Computed values

F-precovered Ru(0001) (7.9 F per nm²) with adsorbed CH, simulation cell of 1.02 nm² in the surface plane | optB88-vdW//rev-vdW-DF2 (remark: the same calculation in rev-vdW-DF2 missed its lab check on clean surfaces) | formation energy ΔEf with respect to gaseous CH4 and H2: 0.59 eV | ΔE_ads relative to the clean surface (positive = weaker adsorption): 0.11 eV
methylated a-SiO2 slab modeling SiOCH, bearing 2.8 Si-CH3 groups and 1.4 OH groups per nm², reaction WF6 → WF5* + F* (opening one of the surface's Si-O bonds), in-plane cell area 1.45 nm², pressure of the gas 10 Pa | transition-state theory on r2SCAN+rVV10 (remark: this method missed its lab check on sticking probabilities; one patch of a glass that a learned potential made; the slab may have a lower form; with estimated vibrations) | log10 of the frequency factor for reaction of the adsorbed molecule in s⁻¹ at 250 °C: 11.2 | log10 of the forward rate constant from the adsorbed state (s⁻¹) at 250 °C: 2.0
disordered RuO2 layer on Ru(0001), with 3.8 OH per nm² (a model of ruthenium's native oxide), reaction Ru(tmm)(CO)3 → Ru(tmm)(CO)2* + CO (Ru(tmm)(CO)3 = tricarbonyl(trimethylenemethane)ruthenium) at a full inhibitor layer of (dimethylamino)trimethylsilane (bound by SiMe3(NMe2) + H* → SiC3H9* + C2H7N; 2.5 per nm²), less one molecule per cell,, 1.57 nm² cell | rev-vdW-DF2//r2SCAN+rVV10 (remark: not checked against measurements; its electronic state is in doubt; one patch of a glass that a learned potential made) | ΔEr for non-interacting reactants going to non-interacting products: -0.21 eV
orthorhombic LuSi (Cmcm, no. 63), Lu excess of 0.2 at.% | PBEsol + transition-state theory with r2SCAN vibrations (remark: the same calculation in r2SCAN missed its lab check on diffusion in compounds; a lower path may exist) | Arrhenius activation energy of the b-axis net-transport diffusion coefficient (not the tracer one) of Lu at 300 °C: 3.96 eV | log10 D_Lu (cm²/s) at 100 °C, ∥ b, net transport, not tracer: -55.8 | log10 D_Lu (cm²/s) at 300 °C, ∥ b, net transport, not tracer: -37.1 | log10 D_Lu (cm²/s) at 400 °C, ∥ b, net transport, not tracer: -31.9
gas-phase reaction ScCl3(NH3) → ScCl3 + NH3 | r2SCAN-D4//PBE0-D3(BJ) (remark: not checked against measurements) | DH_298 (bond dissociation enthalpy): 151.3 kJ/mol
CH3O adsorbed on the Al/Sc-terminated Al3Sc(111) surface | r2SCAN+rVV10//rev-vdW-DF2 (remark: the same calculation in rev-vdW-DF2 missed its lab check) | formation energy E_f with respect to gaseous CH4, H2O and H2: -0.57 eV
gas-phase dissociative electron attachment e⁻ + TaCl5(NCMe) → TaCl4(NCMe)⁻ + Cl, NCMe: acetonitrile | ωB97M-V//ωB97X-D3(BJ) (remark: not checked against measurements) | minimum energy thermochemically required for the reaction at 0 K: 1.84 eV
β-Si3N4, vacancy–vacancy complex (V_N–V_Si), N site in a shell of 3 Si, mean radius 1.73 Å, charge states +1 and 0 with net moments of 2 μB and 1 μB respectively | DD-r2SCAN (remark: the carrier changes its orbital on the way; such barriers missed their lab check, and real ones can be far lower) | Marcus barrier height for hole trapping at the defect with charge 0: 0.12 eV
vapor-phase conversion of TiF4 and Al(CH3)2Cl into TiClF3 and Al(CH3)2F by exchange of ligands | CCSD(T)//ωB97X-D3(BJ) (remark: not checked against measurements) | 298 K reaction enthalpy: -1.5 kJ/mol
cycloocta-1,5-diene adlayer on Rh(111), 1.57 nm² cell, cod: 1,5-cyclooctadiene | rev-vdW-DF2 | Φ(θ = 0.6 nm⁻²): 4.41 eV | average QTAIM (Bader) charge per adsorbate at 0.6 nm⁻²: -0.02 e | Φ(θ = 1.3 nm⁻²): 3.82 eV | average QTAIM (Bader) charge per adsorbate at 1.3 nm⁻²: -0.12 e | Φ(θ = 1.9 nm⁻²): 3.62 eV | average QTAIM (Bader) charge per adsorbate at 1.9 nm⁻²: -0.22 e
otherwise H-covered Si(001)-(2×1) with SB steps (nonrebonded), reaction Si2H5* + H* → SiH2* + SiH4(g) (elimination from an adsorbed fragment; the group's SiH3 leaves with the other site's H) at two neighbouring atoms of a step's edge (Si-Si2H5 and Si-H), 4.73 nm² slab cell | transition-state theory on r2SCAN+rVV10 (remark: not checked against measurements) | log10[k(400 °C)/s⁻¹]: -6.7 | log10[k(600 °C)/s⁻¹]: -2.1 | log10[k(800 °C)/s⁻¹]: 0.8 | log10[k(1000 °C)/s⁻¹]: 2.8
amorphous indium zinc oxide with an atomic In:Zn ratio of 1:2, O atom (bonded to 2 In and 2 Zn at 2.02 to 2.14 Å), no defects, quench #1 | r²SCAN (remark: such values missed their lab check; a learned potential made the glass) | C_Q (e²qQ/h) of ¹⁷O: -1.82 MHz | quadrupolar asymmetry: 0.78